Calculated properties

compound  case  method  minimum Fe bond length at the lowest-energy domain-wall site [Å]  Bader charge of Fe at its most stable site at the domain wall [e]  magnetic moment of Fe (at its best place at the wall) [μB]  minimum bond length at Fe in the domain where the defect is lowest in energy [Å]  Bader charge of Fe in its preferred domain [e]  magnetic moment of Fe (in its preferred domain) [μB]
Fe in place of Al at the 180° domain wall on (10-10) in wurtzite AlN  the zigzag inversion boundary IDB*, charge 0, one defect per 93 Å² of wall  r2SCAN+rVV10  1.94  1.52  3.87  1.95  1.53  3.88
Fe in place of Ti paired with a vacancy of O at the head-to-tail 90° domain wall on (101) in tetragonal PbTiO3  charge +1, defect at (0.5, 0.5, 0.5) and (0, 0.5, 0.5) of the non-polar parent's cell, one defect per 89 Å² of wall  r2SCAN+rVV10  1.85  1.80  4.01  1.82  1.79  4.00